Simulation summary

Calculations on a neutral niobium antisite on the iridium site in Ta₂NbIr (space group P4₂/mmc) (periodic cell with 32 atoms) with r2SCAN+SOC yield a D(E) averaged from about 0.4 eV below to about 0.4 eV above EF of 0.591 states/eV per atom.

Calculations on In5BN3P3 (space group P3m1) with DFT-PBEsol yield a D(E) averaged from about 0.4 eV below to about 0.4 eV above EF of 0.099 states/eV per atom, a GH of 36.43 GPa, a polycrystalline Young's modulus (Hill) of 97.14 GPa, an elastic stiffness constant C11 of 136.9 GPa, an elastic stiffness constant C12 of 68.43 GPa and an elastic stiffness constant C13 of 65.31 GPa.

Calculations on a neutral oxygen interstitial defect in FePd₂Cu (space group P4/mmm) (periodic cell with 32 atoms) with PBEsol+U yield a D(E) averaged from about 0.4 eV below to about 0.4 eV above EF of 0.516 states/eV per atom, a spin polarization around the Fermi energy of -49.11 %, a total magnetic moment per cell of 32.44 μB and a max. atomic spin moment ms of 3.631 μB.

With DFT-r2SCAN, we obtain for a neutral cobalt vacancy defect (site 2 of 3) in RuCo₇Si₈ (space group R3) (periodic cell with 32 atoms) a D(E) averaged from about 0.4 eV below to about 0.4 eV above EF of 0.443 states/eV per atom.

With DFT-PBEsol, we obtain for fluorine at the oxygen position (site 4 of 8) in ordered Hf₀.₅Ti₀.₅TaO₄ (space group Cm) (1 of 24 replaced) a D(E) averaged from about 0.4 eV below to about 0.4 eV above EF of 0.196 states/eV per atom.

With r2SCAN+SOC, we obtain for Ba₂CuGe₃ (space group Fmmm) a D(E) averaged from about 0.4 eV below to about 0.4 eV above EF of 0.300 states/eV per atom.

Calculations on lead at the silicon position (site 3 of 5) in ordered TiNbSi₁.₂₅Ge₀.₇₅ (space group Pm) (1 of 10 replaced) with r2SCAN+SOC yield a D(E) averaged from about 0.4 eV below to about 0.4 eV above EF of 0.514 states/eV per atom.

Calculations on LaPdP (space group P63/mmc) with DFT-HSE06 (remark: doubtful) yield a D(E) averaged from about 0.4 eV below to about 0.4 eV above EF of 0.208 states/eV per atom.

With r2SCAN+rVV10, we obtain for Zn substituting for Cu (next to 3 In and 6 Y) in YCuIn (space group P31m) (1 in 9) a D(E) averaged from about 0.4 eV below to about 0.4 eV above EF of 0.471 states/eV per atom.

Calculations on a neutral Al-on-Sc antisite in ScAuAl (space group P-62c) (36-atom cell) with DFT-r2SCAN yield a D(E) averaged from about 0.4 eV below to about 0.4 eV above EF of 0.405 states/eV per atom.

Calculations on YFe₄Si₂ (space group P4₂/mnm) with MS-B86bl yield a D(E) averaged from about 0.4 eV below to about 0.4 eV above EF of 0.666 states/eV per atom, a spin polarization around the Fermi energy of -30.18 % and a max. atomic spin moment ms of 1.155 μB.

Calculations on the (1 1 0) surface of NpSb₂ (neptunium diantimonide) (space group Cmce) (t_film = 4.3 Å) with DFT-r2SCAN yield a D(E) averaged from about 0.4 eV below to about 0.4 eV above EF of 0.356 states/eV per atom, a spin polarization around the Fermi energy of 77.05 % and a max. atomic spin moment ms of 3.907 μB.

Calculations on sulfur at the tellurium position in AgAuTe (space group C2/m) (12.5% S-doped) with DFT-r2SCAN (remark: doubtful: it relaxed to a cell whose proportions differ from the given one's by over 8%) yield a D(E) averaged from about 0.4 eV below to about 0.4 eV above EF of 0.129 states/eV per atom.

Calculations on Sc₆IrAg₅ (space group Immm) with r2SCAN+SOC yield a D(E) averaged from about 0.4 eV below to about 0.4 eV above EF of 0.726 states/eV per atom.

Calculations on cadmium at the indium position in InGaNAs (space group P3m1) (1 of 9 replaced) with DFT-PBEsol yield a D(E) averaged from about 0.4 eV below to about 0.4 eV above EF of 0.121 states/eV per atom.

Calculations on TaTiCo₆ (space group Pmm2) with vdW-DF-C09 yield a D(E) averaged from about 0.4 eV below to about 0.4 eV above EF of 1.187 states/eV per atom, a spin polarization around the Fermi energy of -43.27 % and a max. atomic spin moment ms of 1.131 μB.

Calculations on tantalum at the rhodium position in L12 NbRh₃ (16.7% Ta-doped) with HISS yield a D(E) averaged from about 0.4 eV below to about 0.4 eV above EF of 0.454 states/eV per atom.

Calculations on Ag substituting for Au in LaAuBi2 (space group P4/nmm) (1 in 8) with DFT-PBEsol yield a D(E) averaged from about 0.4 eV below to about 0.4 eV above EF of 0.409 states/eV per atom.

Calculations on NbSnPtS₆ (space group P3m1) with optB88-vdW yield a D(E) averaged from about 0.4 eV below to about 0.4 eV above EF of 0.231 states/eV per atom.

With DFT-PBEsol, we obtain for Pt₂AuZn (space group P4/mmm) a D(E) averaged from about 0.4 eV below to about 0.4 eV above EF of 0.431 states/eV per atom.

Calculations on a neutral zirconium antisite on the tantalum site in ZrTaIr₆ (space group P4/mmm) (periodic cell with 32 atoms) with HSE12 yield a D(E) averaged from about 0.4 eV below to about 0.4 eV above EF of 0.331 states/eV per atom.

Calculations on SnNb2MoS8 (space group P3m1) with r2SCAN+D3(BJ) yield a D(E) averaged from about 0.4 eV below to about 0.4 eV above EF of 0.244 states/eV per atom, a spin polarization around the Fermi energy of -38.32 % and a max. atomic spin moment ms of 0.475 μB.

Calculations on tungsten at the tantalum position (site 1 of 3) in Ta₆VC₇ (space group R3̄m) (5.56% W-doped) with OFR2 yield a D(E) averaged from about 0.4 eV below to about 0.4 eV above EF of 0.368 states/eV per atom.

Calculations on Mo substituting for W in TaWSe4 (space group P-6m2) (1 in 4) with DFT-PBEsol yield a D(E) averaged from about 0.4 eV below to about 0.4 eV above EF of 0.379 states/eV per atom.